Simulation summary

| Crystal | Space group | Method | Result | expt. |
|---|---|---|---|---|
| monoclinic La$_2$Ni$_2$I | P2$_1$/m | GGA-PBEsol | minimum eigenvalue of the electron-phonon resistivity tensor ρ$_e$-ph at 300 K 91.74 uOhm cm; ratio of the largest to the smallest principal resistivity 2.73; resistivity due to phonon scattering at 77 K, calculated with Ziman's formula 24.70 uOhm cm; temperature coefficient of resistivity (TCR) due to electron-phonon scattering at 300 K 0.346 % per K; Drude relaxation time at 300 K 10.1 fs; plasma frequency (PBEsol) 2.02 eV | - |
| tetragonal KZn₂As₂ | #139 | GGA-PBEsol | minimum eigenvalue of the electron-phonon resistivity tensor ρ$_e$-ph at 300 K 24.95 uOhm cm; ratio of the largest to the smallest principal resistivity 20.99; resistivity due to phonon scattering at 77 K, calculated with Ziman's formula 7.81 uOhm cm; temperature coefficient of resistivity (TCR) due to electron-phonon scattering at 300 K 0.34 % per K; Drude relaxation time at 300 K 8.4 fs; plasma frequency (PBEsol) 3.99 eV | - |
| orthorhombic AcSnGe | Cmcm | GGA-PBEsol | minimum eigenvalue of the electron-phonon resistivity tensor ρ$_e$-ph at 300 K 29.61 uOhm cm; ratio of the largest to the smallest principal resistivity 9.83; resistivity due to phonon scattering at 77 K, calculated with Ziman's formula 10.91 uOhm cm; temperature coefficient of resistivity (TCR) due to electron-phonon scattering at 300 K 0.34 % per K; Drude relaxation time at 300 K 6.1 fs; plasma frequency (PBEsol) 3.94 eV | - |
| Ti2Ge2SbTe | P4mm | r2SCAN meta-GGA | minimum eigenvalue of the electron-phonon resistivity tensor ρ$_e$-ph at 300 K 25.05 uOhm cm; ratio of the largest to the smallest principal resistivity 5.75; phonon contribution to the resistivity at 77 K (Ziman formula, r2SCAN meta-GGA) 4.97 uOhm cm; phonon-limited temperature coefficient of resistivity α (r2SCAN, 300 K) 0.37 % per K; τ$_{Drude}$ (300 K, r2SCAN) 14.2 fs; unscreened plasma frequency ω$_p$ from the r²SCAN functional 3.15 eV | - |
| hexagonal Zr$_2$Be$_2$GeSi | P$\bar{6}$m2 | GGA-PBEsol | minimum eigenvalue of the electron-phonon resistivity tensor ρ$_e$-ph at 300 K 15.79 uOhm cm; ratio of the largest to the smallest principal resistivity 1.19; resistivity due to phonon scattering at 77 K, calculated with Ziman's formula 1.60 uOhm cm; temperature coefficient of resistivity (TCR) due to electron-phonon scattering at 300 K 0.42 % per K; Drude relaxation time at 300 K 62.1 fs; plasma frequency (PBEsol) 2.11 eV | - |
| Li2PdAg3 | P-3m1 | r2SCAN meta-GGA | minimum eigenvalue of the electron-phonon resistivity tensor ρ$_e$-ph at 300 K 2.51 uOhm cm; ratio of the largest to the smallest principal resistivity 5.99; phonon contribution to the resistivity at 77 K (Ziman formula, r2SCAN meta-GGA) 0.60 uOhm cm; phonon-limited temperature coefficient of resistivity α (r2SCAN, 300 K) 0.365 % per K; τ$_{Drude}$ (300 K, r2SCAN) 27.6 fs; unscreened plasma frequency ω$_p$ from the r²SCAN functional 7.14 eV | - |
| LaAl2Ge2 | P-3m1 | GGA-PBEsol | minimum eigenvalue of the electron-phonon resistivity tensor ρ$_e$-ph at 300 K 15.90 uOhm cm; ratio of the largest to the smallest principal resistivity 5.27; resistivity due to phonon scattering at 77 K, calculated with Ziman's formula 3.60 uOhm cm; temperature coefficient of resistivity (TCR) due to electron-phonon scattering at 300 K 0.36 % per K; Drude relaxation time at 300 K 11.6 fs; plasma frequency (PBEsol) 4.40 eV | - |
| tetragonal ordered Mg$_{0.5}$Cd$_{0.5}$Pd | P4/mmm | GGA-PBEsol | minimum eigenvalue of the electron-phonon resistivity tensor ρ$_e$-ph at 300 K 2.78 uOhm cm; ratio of the largest to the smallest principal resistivity 1.67; resistivity due to phonon scattering at 77 K, calculated with Ziman's formula 0.72 uOhm cm; temperature coefficient of resistivity (TCR) due to electron-phonon scattering at 300 K 0.35 % per K; Drude relaxation time at 300 K 28.0 fs; plasma frequency (PBEsol) 6.79 eV | - |
| tetragonal CsRh$_2$P$_2$ | I4/mmm | GGA-PBEsol | minimum eigenvalue of the electron-phonon resistivity tensor ρ$_e$-ph at 300 K 13.34 uOhm cm; ratio of the largest to the smallest principal resistivity 8.17; resistivity due to phonon scattering at 77 K, calculated with Ziman's formula 2.36 uOhm cm; temperature coefficient of resistivity (TCR) due to electron-phonon scattering at 300 K 0.39 % per K; Drude relaxation time at 300 K 22.1 fs; plasma frequency (PBEsol) 3.42 eV | - |
| LaIn3 | Pm-3m | GGA-PBEsol | minimum eigenvalue of the electron-phonon resistivity tensor ρ$_e$-ph at 300 K 16.00 uOhm cm; ratio of the largest to the smallest principal resistivity 1.00; resistivity due to phonon scattering at 77 K, calculated with Ziman's formula 3.33 uOhm cm; temperature coefficient of resistivity (TCR) due to electron-phonon scattering at 300 K 0.34 % per K; Drude relaxation time at 300 K 9.0 fs; plasma frequency (PBEsol) 5.82 eV | - |
| NiCuAl3 | P3m1 | GGA-PBEsol | minimum eigenvalue of the electron-phonon resistivity tensor ρ$_e$-ph at 300 K 4.44 uOhm cm; ratio of the largest to the smallest principal resistivity 1.33; resistivity due to phonon scattering at 77 K, calculated with Ziman's formula 0.47 uOhm cm; temperature coefficient of resistivity (TCR) due to electron-phonon scattering at 300 K 0.40 % per K; Drude relaxation time at 300 K 31.5 fs; plasma frequency (PBEsol) 5.66 eV | - |
| CuSe2 | R-3m | GGA-PBEsol | minimum eigenvalue of the electron-phonon resistivity tensor ρ$_e$-ph at 300 K 18.73 uOhm cm; ratio of the largest to the smallest principal resistivity 1.52; resistivity due to phonon scattering at 77 K, calculated with Ziman's formula 4.97 uOhm cm; temperature coefficient of resistivity (TCR) due to electron-phonon scattering at 300 K 0.35 % per K; Drude relaxation time at 300 K 7.7 fs; plasma frequency (PBEsol) 5.12 eV | CuSe2 (phase not stated): plasma energy = 5.4 eV (approximate, free-carrier part with interband transitions removed, reflectivity Drude-oscillator fit) |
| tetragonal Th$_2$Hg | I4/mcm | GGA-PBEsol | minimum eigenvalue of the electron-phonon resistivity tensor ρ$_e$-ph at 300 K 27.79 uOhm cm; ratio of the largest to the smallest principal resistivity 1.83; resistivity due to phonon scattering at 77 K, calculated with Ziman's formula 9.07 uOhm cm; temperature coefficient of resistivity (TCR) due to electron-phonon scattering at 300 K 0.34 % per K; Drude relaxation time at 300 K 7.7 fs; plasma frequency (PBEsol) 3.99 eV | - |
| tetragonal LaPd$_2$Si$_2$ | I4/mmm | GGA-PBEsol | minimum eigenvalue of the electron-phonon resistivity tensor ρ$_e$-ph at 300 K 11.54 uOhm cm; ratio of the largest to the smallest principal resistivity 2.36; resistivity due to phonon scattering at 77 K, calculated with Ziman's formula 3.31 uOhm cm; temperature coefficient of resistivity (TCR) due to electron-phonon scattering at 300 K 0.36 % per K; Drude relaxation time at 300 K 10.1 fs; plasma frequency (PBEsol) 5.08 eV | - |
| orthorhombic YbBiSb | Cmcm | GGA-PBEsol | minimum eigenvalue of the electron-phonon resistivity tensor ρ$_e$-ph at 300 K 15.55 uOhm cm; ratio of the largest to the smallest principal resistivity 3.67; resistivity due to phonon scattering at 77 K, calculated with Ziman's formula 4.89 uOhm cm; temperature coefficient of resistivity (TCR) due to electron-phonon scattering at 300 K 0.34 % per K; Drude relaxation time at 300 K 11.1 fs; plasma frequency (PBEsol) 4.46 eV | - |
| tetragonal CaSnAs | P4/nmm | GGA-PBEsol | minimum eigenvalue of the electron-phonon resistivity tensor ρ$_e$-ph at 300 K 19.94 uOhm cm; ratio of the largest to the smallest principal resistivity 4.67; resistivity due to phonon scattering at 77 K, calculated with Ziman's formula 5.43 uOhm cm; temperature coefficient of resistivity (TCR) due to electron-phonon scattering at 300 K 0.35 % per K; Drude relaxation time at 300 K 9.7 fs; plasma frequency (PBEsol) 4.32 eV | - |
| hexagonal BaPtAs | P6$_3$/mmc | r2SCAN meta-GGA | minimum eigenvalue of the electron-phonon resistivity tensor ρ$_e$-ph at 300 K 50.98 uOhm cm; ratio of the largest to the smallest principal resistivity 18.20; phonon contribution to the resistivity at 77 K (Ziman formula, r2SCAN meta-GGA) 16.30 uOhm cm; phonon-limited temperature coefficient of resistivity α (r2SCAN, 300 K) 0.34 % per K; τ$_{Drude}$ (300 K, r2SCAN) 3.3 fs; unscreened plasma frequency ω$_p$ from the r²SCAN functional 4.43 eV | - |
| cubic Ca$_2$PdPt | Fm$\bar{3}$m | GGA-PBEsol | minimum eigenvalue of the electron-phonon resistivity tensor ρ$_e$-ph at 300 K 9.53 uOhm cm; ratio of the largest to the smallest principal resistivity 1.00; resistivity due to phonon scattering at 77 K, calculated with Ziman's formula 1.98 uOhm cm; temperature coefficient of resistivity (TCR) due to electron-phonon scattering at 300 K 0.35 % per K; Drude relaxation time at 300 K 40.7 fs; plasma frequency (PBEsol) 3.55 eV | - |
| trigonal ordered K$_{2.5}$Li$_{2.5}$Sb | P3m1 | r2SCAN meta-GGA | minimum eigenvalue of the electron-phonon resistivity tensor ρ$_e$-ph at 300 K 8.56 uOhm cm; ratio of the largest to the smallest principal resistivity 18.03; phonon contribution to the resistivity at 77 K (Ziman formula, r2SCAN meta-GGA) 2.76 uOhm cm; phonon-limited temperature coefficient of resistivity α (r2SCAN, 300 K) 0.344 % per K; τ$_{Drude}$ (300 K, r2SCAN) 52.9 fs; unscreened plasma frequency ω$_p$ from the r²SCAN functional 2.72 eV | - |
| tetragonal Pd$_2$CuIn | P4/mmm | GGA-PBEsol | minimum eigenvalue of the electron-phonon resistivity tensor ρ$_e$-ph at 300 K 4.94 uOhm cm; ratio of the largest to the smallest principal resistivity 1.71; resistivity due to phonon scattering at 77 K, calculated with Ziman's formula 1.30 uOhm cm; temperature coefficient of resistivity (TCR) due to electron-phonon scattering at 300 K 0.35 % per K; Drude relaxation time at 300 K 29.4 fs; plasma frequency (PBEsol) 4.94 eV | - |
| trigonal MgAl$_2$Ge$_2$ | P$\bar{3}$m1 | GGA-PBEsol | minimum eigenvalue of the electron-phonon resistivity tensor ρ$_e$-ph at 300 K 64.37 uOhm cm; ratio of the largest to the smallest principal resistivity 1.00; resistivity due to phonon scattering at 77 K, calculated with Ziman's formula 12.45 uOhm cm; temperature coefficient of resistivity (TCR) due to electron-phonon scattering at 300 K 0.35 % per K; Drude relaxation time at 300 K 9.7 fs; plasma frequency (PBEsol) 2.81 eV | - |
| HfZr | P-6m2 | GGA-PBEsol | minimum eigenvalue of the electron-phonon resistivity tensor ρ$_e$-ph at 300 K 29.81 uOhm cm; ratio of the largest to the smallest principal resistivity 1.12; resistivity due to phonon scattering at 77 K, calculated with Ziman's formula 5.80 uOhm cm; temperature coefficient of resistivity (TCR) due to electron-phonon scattering at 300 K 0.35 % per K; Drude relaxation time at 300 K 10.0 fs; plasma frequency (PBEsol) 3.90 eV | - |
| rhombohedral Ti$_4$CNH$_2$ | R$\bar{3}$m | r2SCAN meta-GGA | minimum eigenvalue of the electron-phonon resistivity tensor ρ$_e$-ph at 300 K 40.88 uOhm cm | - |
| rhombohedral Pd$_3$Pb$_2$Se$_2$ | R$\bar{3}$m | GGA-PBEsol | minimum eigenvalue of the electron-phonon resistivity tensor ρ$_e$-ph at 300 K 89.01 uOhm cm; ratio of the largest to the smallest principal resistivity 1.33; resistivity due to phonon scattering at 77 K, calculated with Ziman's formula 23.14 uOhm cm; temperature coefficient of resistivity (TCR) due to electron-phonon scattering at 300 K 0.34 % per K; Drude relaxation time at 300 K 7.5 fs; plasma frequency (PBEsol) 2.47 eV | - |
| orthorhombic Ba$_4$AlGe$_3$ | Pmm2 | GGA-PBEsol | minimum eigenvalue of the electron-phonon resistivity tensor ρ$_e$-ph at 300 K 74.82 uOhm cm; ratio of the largest to the smallest principal resistivity 13.04; resistivity due to phonon scattering at 77 K, calculated with Ziman's formula 31.26 uOhm cm; temperature coefficient of resistivity (TCR) due to electron-phonon scattering at 300 K 0.346 % per K; Drude relaxation time at 300 K 8.7 fs; plasma frequency (PBEsol) 1.92 eV | - |
| BaTaO3 | Pm-3m | GGA-PBEsol | minimum eigenvalue of the electron-phonon resistivity tensor ρ$_e$-ph at 300 K 8.67 uOhm cm; ratio of the largest to the smallest principal resistivity 1.00; resistivity of a square wire of width 8 nm at 300 K 18.5 uOhm cm | - |
| cubic LiMgRuGa | F$\bar{4}$3m | GGA-PBEsol | minimum eigenvalue of the electron-phonon resistivity tensor ρ$_e$-ph at 300 K 9.20 uOhm cm; ratio of the largest to the smallest principal resistivity 1.00; resistivity due to phonon scattering at 77 K, calculated with Ziman's formula 1.55 uOhm cm; temperature coefficient of resistivity (TCR) due to electron-phonon scattering at 300 K 0.36 % per K; Drude relaxation time at 300 K 15.5 fs; plasma frequency (PBEsol) 5.87 eV | - |
| orthorhombic CaPdCd$_2$ | Cmcm | GGA-PBEsol | minimum eigenvalue of the electron-phonon resistivity tensor ρ$_e$-ph at 300 K 9.99 uOhm cm; ratio of the largest to the smallest principal resistivity 2.11; resistivity due to phonon scattering at 77 K, calculated with Ziman's formula 2.83 uOhm cm; temperature coefficient of resistivity (TCR) due to electron-phonon scattering at 300 K 0.35 % per K; Drude relaxation time at 300 K 13.2 fs; plasma frequency (PBEsol) 5.13 eV | - |
| rhombohedral ordered ThSb$_{0.5}$As$_{0.5}$ | R$\bar{3}$m | GGA-PBEsol | minimum eigenvalue of the electron-phonon resistivity tensor ρ$_e$-ph at 300 K 21.18 uOhm cm; ratio of the largest to the smallest principal resistivity 2.24; resistivity due to phonon scattering at 77 K, calculated with Ziman's formula 5.14 uOhm cm; temperature coefficient of resistivity (TCR) due to electron-phonon scattering at 300 K 0.35 % per K; Drude relaxation time at 300 K 17.5 fs; plasma frequency (PBEsol) 3.28 eV | - |
| tetragonal K$_2$Cd$_2$GeAs | P4mm | r2SCAN meta-GGA | minimum eigenvalue of the electron-phonon resistivity tensor ρ$_e$-ph at 300 K 18.73 uOhm cm; ratio of the largest to the smallest principal resistivity 29.26; phonon contribution to the resistivity at 77 K (Ziman formula, r2SCAN meta-GGA) 5.55 uOhm cm; phonon-limited temperature coefficient of resistivity α (r2SCAN, 300 K) 0.35 % per K; τ$_{Drude}$ (300 K, r2SCAN) 17.6 fs; unscreened plasma frequency ω$_p$ from the r²SCAN functional 3.18 eV | - |
| tetragonal LiNi$_2$P$_2$ | I4/mmm | r2SCAN meta-GGA | minimum eigenvalue of the electron-phonon resistivity tensor ρ$_e$-ph at 300 K 18.59 uOhm cm; ratio of the largest to the smallest principal resistivity 1.20; phonon contribution to the resistivity at 77 K (Ziman formula, r2SCAN meta-GGA) 2.74 uOhm cm; phonon-limited temperature coefficient of resistivity α (r2SCAN, 300 K) 0.39 % per K; τ$_{Drude}$ (300 K, r2SCAN) 11.4 fs; unscreened plasma frequency ω$_p$ from the r²SCAN functional 4.52 eV | - |
| tetragonal germanium phosphide | - | GGA-PBEsol | minimum eigenvalue of the electron-phonon resistivity tensor ρ$_e$-ph at 300 K 3.96 uOhm cm; ratio of the largest to the smallest principal resistivity 7.15; resistivity due to phonon scattering at 77 K, calculated with Ziman's formula 0.60 uOhm cm; temperature coefficient of resistivity (TCR) due to electron-phonon scattering at 300 K 0.39 % per K; Drude relaxation time at 300 K 13.0 fs; plasma frequency (PBEsol) 8.23 eV | - |